Calculated properties

At the MACE-MPA-0 (machine-learned potential) level, Ta4Fe3 [P6/mmm] (remark: without LO-TO splitting) shows a highest optical phonon frequency at Γ of 245 cm-1.
At the LDA level, Ni₂Co₂RuSi₁₀ [R3m] shows a DOS near E_F (about ±0.4 eV) of 0.263 states/eV per atom.
Experimentally, BaLi2Si (Pmmn) has a density of 2.99 g/cm³ (X-ray density). At the r2SCAN level, BaLi2Si [P63/mmc] shows a lattice parameter a of 4.558 angstrom, a unit-cell parameter c of 10.86 angstrom, a density of 3.046 g/cm³ and an average distance from each atom to its closest neighbor of 2.757 angstrom.
Measurements on unstrained Co2MnGe (Heusler, Fm-3m) find a saturation moment per atom of 1.23 μB. At the LDA level, Heusler Co₂MnGe (+3% (001) biaxial strain, out-of-plane dimension fixed) shows a net magnetic moment μ of 1.2 μ_B/atom.